Computed values

## Cs2Hg2Te3 (space group C2/m)
GW (G0W0@r2SCAN) results
calculated E_g (direct): 1.213 eV